First-principles data

- an O vacancy with added H near the interface of amorphous Al2O3 on amorphous InGaZnO4, 0.2 Å into the amorphous InGaZnO4 from interface 1: r2SCAN (remark: one site in one model; one charge is only metastable; the glass itself may hold the carrier; the passivant doesn't stay bonded at the defect; its depth differs with its charge; the same calculation in HSE06 missed its lab check) E_t − E_v (+3/+1), a-InGaZnO4 1.65 eV
- C on O's site near the interface of amorphous SiO2 on amorphous InGaZnO4 (model 2), 6.6 Å into the amorphous InGaZnO4 from interface 1: HSE06 (remark: one site in one model; one charge is only metastable; includes a wider rearrangement of the stack; an unsure charge correction; this method missed its lab check) E_t − E_v (+4/+3), a-InGaZnO4 4.26 eV
- O vacancy decorated with 2 H atoms near the amorphous HfO2/amorphous InGaZnO4 interface, depth in a-InGaZnO4 = 0.8 Å, relative to interface 1: HISS (remark: one site in one model; the glass itself may hold the carrier; the passivant doesn't stay bonded at the defect; includes a wider rearrangement of the stack; the same calculation in HSE06 missed its lab check) E_t − E_v (+4/+2), a-InGaZnO4 3.45 eV